Computed values

1. the reaction Al(CH3)* → Al* + CH3* on Al-terminated γ-TiAl(110): harmonic transition-state theory on r²SCAN+rVV10//rev-vdW-DF2 (remark: the same calculation in rev-vdW-DF2 missed its lab check on barriers; the energy of spin polarization is rev-vdW-DF2's; the slab's lower magnetic state isn't used) log10 of the forward rate constant in s⁻¹ (200 °C) -2.5, log10 of the forward rate constant in s⁻¹ (300 °C) 0.0, log10 of the forward rate constant in s⁻¹ (400 °C) 1.9, log10 of the backward rate constant in s⁻¹ (300 °C, per site at unit coverages) 11.0
2. the reaction CHCHO* → C2H2* + O* on Ru(10-11): harmonic transition-state theory on rev-vdW-DF2 (remark: this method missed its lab check on barriers) log10 of the forward rate constant in s⁻¹ (200 °C) 7.9, log10 of the forward rate constant in s⁻¹ (300 °C) 8.8, log10 of the forward rate constant in s⁻¹ (400 °C) 9.4, log10 of the backward rate constant in s⁻¹ (300 °C, per site at unit coverages) -1.0
3. elementary step COOH* → CO* + OH* on NiAl(110) with mixed Al/Ni termination: harmonic transition-state theory on rev-vdW-DF2 (remark: this method missed its lab check on barriers) log10 of the forward rate constant in s⁻¹ (200 °C) 8.0, log10 of the forward rate constant in s⁻¹ (300 °C) 8.9, log10 of the forward rate constant in s⁻¹ (400 °C) 9.5, log10 of the backward rate constant in s⁻¹ (300 °C, per site at unit coverages) 1.6
4. surface reaction Ta(CH3)Cl2_ads → TaCl2_ads + CH3_ads on Al3Ta(110), Al termination: harmonic transition-state theory on r²SCAN+rVV10//rev-vdW-DF2 (remark: the same calculation in rev-vdW-DF2 missed its lab check on barriers) log10 of the forward rate constant in s⁻¹ (200 °C) 6.3, log10 of the forward rate constant in s⁻¹ (300 °C) 7.6, log10 of the forward rate constant in s⁻¹ (400 °C) 8.5, log10 of the backward rate constant in s⁻¹ (300 °C, per site at unit coverages) 8.7
5. the reaction acac* + CH3CH2OH* → Hacac* + CH3CH2O* on Ni(111), Hacac: acetylacetone (enol), acac: acetylacetonate: harmonic transition-state theory on optB88-vdW//rev-vdW-DF2 (remark: the same calculation in rev-vdW-DF2 missed its lab check on barriers; a lower minimum lies just before the saddle) log10 of the forward rate constant in s⁻¹ (200 °C, per site at unit coverages) 11.8, log10 of the forward rate constant in s⁻¹ (300 °C, per site at unit coverages) 11.8, log10 of the forward rate constant in s⁻¹ (400 °C, per site at unit coverages) 11.9
6. elementary step Al(CH3CH(CH2)CH3)(ads) → Al(ads) + CH3CH(CH2)CH3(ads) on the mixed Al/Ir-terminated IrAl(110) surface: harmonic transition-state theory on rev-vdW-DF2 (remark: this method missed its lab check on barriers; a much lower path may exist) log10 of the forward rate constant in s⁻¹ (200 °C) -3.1, log10 of the forward rate constant in s⁻¹ (300 °C) -0.3, log10 of the forward rate constant in s⁻¹ (400 °C) 1.6, log10 of the backward rate constant in s⁻¹ (300 °C, per site at unit coverages) 6.0
7. CH3CC* dissociation into CH3C* and C* on the Si-terminated Mo3Si(110) surface: harmonic transition-state theory on r²SCAN+rVV10//rev-vdW-DF2 (remark: the same calculation in rev-vdW-DF2 missed its lab check on barriers) log10 of the forward rate constant in s⁻¹ (200 °C) -4.1, log10 of the forward rate constant in s⁻¹ (300 °C) -1.0, log10 of the forward rate constant in s⁻¹ (400 °C) 1.2, log10 of the backward rate constant in s⁻¹ (300 °C, per site at unit coverages) 6.9
8. surface reaction Mo(HCl)(NH)Cl(ads) → Mo(NH)Cl(ads) + HCl(ads) on Mo/N-terminated β-Mo2N(001): harmonic transition-state theory on rev-vdW-DF2 (remark: this method missed its lab check on barriers; only an estimate, as no saddle converged) log10 of the forward rate constant in s⁻¹ (200 °C) 13.0, log10 of the forward rate constant in s⁻¹ (300 °C) 12.9, log10 of the forward rate constant in s⁻¹ (400 °C) 12.8, log10 of the backward rate constant in s⁻¹ (300 °C, per site at unit coverages) 11.5
9. AlH3Cl(ads) → AlH2Cl(ads) + H(ads) on Al-terminated RuAl(100): harmonic transition-state theory on r²SCAN+rVV10//rev-vdW-DF2 (remark: the same calculation in rev-vdW-DF2 missed its lab check on barriers) log10 of the forward rate constant in s⁻¹ (200 °C) 2.5, log10 of the forward rate constant in s⁻¹ (300 °C) 4.5, log10 of the forward rate constant in s⁻¹ (400 °C) 5.9, log10 of the backward rate constant in s⁻¹ (300 °C, per site at unit coverages) 9.5
10. the reaction Pt(CH2CHCH2)* → Pt(CH2CHCH)* + H* on Si-terminated PtSi(011) (axes b < a < c): harmonic transition-state theory on rev-vdW-DF2 (remark: this method missed its lab check on barriers; the barrier may be too low, as DFT didn't follow the whole path) log10 of the forward rate constant in s⁻¹ (200 °C) 3.0, log10 of the forward rate constant in s⁻¹ (300 °C) 4.7, log10 of the forward rate constant in s⁻¹ (400 °C) 6.0, log10 of the backward rate constant in s⁻¹ (300 °C, per site at unit coverages) 3.8
11. the reaction C2* → 2 C* on Si-terminated MnP-type RhSi(011) (axes b < a < c): harmonic transition-state theory on rev-vdW-DF2 (remark: this method missed its lab check on barriers; the surface itself rearranges) log10 of the forward rate constant in s⁻¹ (200 °C) -14.6, log10 of the forward rate constant in s⁻¹ (300 °C) -9.8, log10 of the forward rate constant in s⁻¹ (400 °C) -6.4, log10 of the backward rate constant in s⁻¹ (300 °C, per site at unit coverages) 1.7
12. the reaction CH2CH* → CH2* + CH* on Mo(321): harmonic transition-state theory on RPBE//rev-vdW-DF2 (remark: the barrier may be too low, as DFT didn't follow the whole path) log10 of the forward rate constant in s⁻¹ (200 °C) 5.6, log10 of the forward rate constant in s⁻¹ (300 °C) 7.0, log10 of the forward rate constant in s⁻¹ (400 °C) 8.0, log10 of the backward rate constant in s⁻¹ (300 °C, per site at unit coverages) 3.5
13. reaction Ti(N(CH3)2)2(NH2)(Cp)* → Ti(N(CH3)2)2(Cp)* + NH2* on N/Ti-terminated TiN(100): harmonic transition-state theory on RPBE//rev-vdW-DF2 log10 of the forward rate constant in s⁻¹ (200 °C) 3.6, log10 of the forward rate constant in s⁻¹ (300 °C) 5.1, log10 of the forward rate constant in s⁻¹ (400 °C) 6.2, log10 of the backward rate constant in s⁻¹ (300 °C, per site at unit coverages) 3.1
14. NH3* + Cl* → NH2* + HCl* on CoSi(100) (Co/Si termination): harmonic transition-state theory on optB88-vdW//rev-vdW-DF2 (remark: the same calculation in rev-vdW-DF2 missed its lab check on barriers) log10 of the forward rate constant in s⁻¹ (200 °C, per site at unit coverages) 1.7, log10 of the forward rate constant in s⁻¹ (300 °C, per site at unit coverages) 3.5, log10 of the forward rate constant in s⁻¹ (400 °C, per site at unit coverages) 4.9, log10 of the backward rate constant in s⁻¹ (300 °C, per site at unit coverages) 11.1
15. surface reaction TiF4(ads) + SiCl3(ads) → TiF3(ads) + SiCl3F(ads) on Si-terminated C54 TiSi2(111): harmonic transition-state theory on RPBE//rev-vdW-DF2 (remark: a lower path, on which other bonds change too, may exist; further bonds break past the saddle) log10 of the forward rate constant in s⁻¹ (200 °C, per site at unit coverages) -13.2, log10 of the forward rate constant in s⁻¹ (300 °C, per site at unit coverages) -9.1, log10 of the forward rate constant in s⁻¹ (400 °C, per site at unit coverages) -6.2, log10 of the backward rate constant in s⁻¹ (300 °C, per site at unit coverages) -7.1
16. the reaction SiH2OC(CH3)(CHC(CH3)(O))* → acac* + SiH2* on Ir(211), acac: acetylacetonate: harmonic transition-state theory on r²SCAN+rVV10//rev-vdW-DF2 (remark: the same calculation in rev-vdW-DF2 missed its lab check on barriers; a pose with a barely broken bond is lower; the saddle has no imaginary mode on a rigid slab; the barrier may be too low, as DFT didn't follow the whole path) log10 of the forward rate constant in s⁻¹ (200 °C) 6.0, log10 of the forward rate constant in s⁻¹ (300 °C) 7.2, log10 of the forward rate constant in s⁻¹ (400 °C) 8.0
17. the reaction CH3N(C)CHCN(CH)CH3* → CH3N(C)CHCN(C)CH3* + H* on Co(0001): harmonic transition-state theory on rev-vdW-DF2 (remark: this method missed its lab check on barriers) log10 of the forward rate constant in s⁻¹ (200 °C) 11.6, log10 of the forward rate constant in s⁻¹ (300 °C) 11.9, log10 of the forward rate constant in s⁻¹ (400 °C) 12.2, log10 of the backward rate constant in s⁻¹ (300 °C, per site at unit coverages) 8.3
18. reaction Co(Me-amd)* → Co* + Me-amd* on Si-terminated CoSi2(111), Me-amd: N,N'-dimethylacetamidinate: harmonic transition-state theory on RPBE//rev-vdW-DF2 (remark: no saddle was found on the path) log10 of the forward rate constant in s⁻¹ (200 °C) -0.1, log10 of the forward rate constant in s⁻¹ (300 °C) 2.2, log10 of the forward rate constant in s⁻¹ (400 °C) 3.8, log10 of the backward rate constant in s⁻¹ (300 °C, per site at unit coverages) 7.4
19. reaction AlH(hfac)* → AlH* + hfac* on Al-terminated θ-CuAl2(001), hfac: hexafluoroacetylacetonate: harmonic transition-state theory on rev-vdW-DF2 (remark: this method missed its lab check on barriers; the barrier may be too low, as DFT didn't follow the whole path; DFT didn't follow the whole path) log10 of the forward rate constant in s⁻¹ (200 °C) 0.3, log10 of the forward rate constant in s⁻¹ (300 °C) 2.6, log10 of the forward rate constant in s⁻¹ (400 °C) 4.3
20. CH3C(CH3)N(ads) → CH3C(CH2)N(ads) + H(ads) on Si-terminated NiSi2(111): harmonic transition-state theory on rev-vdW-DF2 (remark: this method missed its lab check on barriers) log10 of the forward rate constant in s⁻¹ (200 °C) 1.1, log10 of the forward rate constant in s⁻¹ (300 °C) 3.0, log10 of the forward rate constant in s⁻¹ (400 °C) 4.3, log10 of the backward rate constant in s⁻¹ (300 °C, per site at unit coverages) 3.8
21. cyclo[CH(SiH2)CHCHCHCH](a) → cyclo[CH(SiH)CHCHCHCH](a) + H(a) step on a TaSi2(10-12) slab with Si termination: harmonic transition-state theory on rev-vdW-DF2 (remark: this method missed its lab check on barriers) log10 of the forward rate constant in s⁻¹ (200 °C) 5.6, log10 of the forward rate constant in s⁻¹ (300 °C) 6.9, log10 of the forward rate constant in s⁻¹ (400 °C) 7.9, log10 of the backward rate constant in s⁻¹ (300 °C, per site at unit coverages) 6.8
22. reaction Ta(N(CH3)2)(NH2)* → Ta(HN(CH3)2)(NH)* on N-terminated ε-TaN(10-11): harmonic transition-state theory on RPBE//rev-vdW-DF2 log10 of the forward rate constant in s⁻¹ (200 °C) -1.0, log10 of the forward rate constant in s⁻¹ (300 °C) 1.6, log10 of the forward rate constant in s⁻¹ (400 °C) 3.4, log10 of the backward rate constant in s⁻¹ (300 °C) 2.9
23. the reaction Rh(CH2CHCH2)2* → Rh(CH2CHCH2)* + CH2CHCH2* on Al/Rh-terminated RhAl(110): harmonic transition-state theory on rev-vdW-DF2 (remark: this method missed its lab check on barriers) log10 of the forward rate constant in s⁻¹ (200 °C) 6.6, log10 of the forward rate constant in s⁻¹ (300 °C) 7.9, log10 of the forward rate constant in s⁻¹ (400 °C) 8.9, log10 of the backward rate constant in s⁻¹ (300 °C, per site at unit coverages) 8.0
24. the reaction SiH2SiH2* → 2 SiH2* on Ni/Si-terminated NiSi(111): harmonic transition-state theory on rev-vdW-DF2 (remark: this method missed its lab check on barriers) log10 of the forward rate constant in s⁻¹ (200 °C) 10.4, log10 of the forward rate constant in s⁻¹ (300 °C) 10.8, log10 of the forward rate constant in s⁻¹ (400 °C) 11.1, log10 of the backward rate constant in s⁻¹ (300 °C, per site at unit coverages) 10.1
25. elementary step CHCO* + * → CHC* + O* on W(110): harmonic transition-state theory on RPBE//rev-vdW-DF2 log10 of the forward rate constant in s⁻¹ (200 °C) 3.6, log10 of the forward rate constant in s⁻¹ (300 °C) 5.2, log10 of the forward rate constant in s⁻¹ (400 °C) 6.4, log10 of the backward rate constant in s⁻¹ (300 °C, per site at unit coverages) -11.3
26. elementary step CH3C(CH)OH* + * → CH2C(CH)OH* + H* on Rh(111): harmonic transition-state theory on RPBE//rev-vdW-DF2 log10 of the forward rate constant in s⁻¹ (200 °C) 7.7, log10 of the forward rate constant in s⁻¹ (300 °C) 8.6, log10 of the forward rate constant in s⁻¹ (400 °C) 9.2, log10 of the backward rate constant in s⁻¹ (300 °C, per site at unit coverages) 6.7
27. the reaction cyclo[CH2CH2CH2CH2CH2CH2]* → cyclo[CH2CH2CH2CH2CH2CH]* + H* on Si-terminated Mo5Si3(110): harmonic transition-state theory on RPBE//rev-vdW-DF2 (remark: no saddle was found on the path; the reactant is unbound in this method, so this means little) log10 of the forward rate constant in s⁻¹ (200 °C) -0.7, log10 of the forward rate constant in s⁻¹ (300 °C) 1.6, log10 of the forward rate constant in s⁻¹ (400 °C) 3.2
28. the reaction Ti(CH3)2* → Ti(CH3)* + CH3* on Si-terminated TiSi(210) (axes b < c < a): harmonic transition-state theory on rev-vdW-DF2 (remark: this method missed its lab check on barriers) log10 of the forward rate constant in s⁻¹ (200 °C) 1.1, log10 of the forward rate constant in s⁻¹ (300 °C) 3.0, log10 of the forward rate constant in s⁻¹ (400 °C) 4.4, log10 of the backward rate constant in s⁻¹ (300 °C, per site at unit coverages) 10.7
29. SiH2CH2CHCH2* → CH2CHCH2* + SiH2* over Ni-terminated δ-Ni2Si (100) (b < a < c): harmonic transition-state theory on r²SCAN+rVV10//rev-vdW-DF2 (remark: the same calculation in rev-vdW-DF2 missed its lab check on barriers) log10 of the forward rate constant in s⁻¹ (200 °C) 1.7, log10 of the forward rate constant in s⁻¹ (300 °C) 3.8, log10 of the forward rate constant in s⁻¹ (400 °C) 5.2, log10 of the backward rate constant in s⁻¹ (300 °C, per site at unit coverages) 6.4
30. HF_ads → F_ads + H_ads on Al3Ti(110), Al-terminated: harmonic transition-state theory on optB88-vdW//rev-vdW-DF2 (remark: the same calculation in rev-vdW-DF2 missed its lab check on barriers) log10 of the forward rate constant in s⁻¹ (200 °C) 10.6, log10 of the forward rate constant in s⁻¹ (300 °C) 10.7, log10 of the forward rate constant in s⁻¹ (400 °C) 10.8, log10 of the backward rate constant in s⁻¹ (300 °C, per site at unit coverages) -0.6, log10 of the reaction probability per collision from the gas (300 °C) -0.5